Computed values

Ba2Sc2O5 (Pbam)
functional: DFT-PBEsol
calculated bandgap energy: 2.77 eV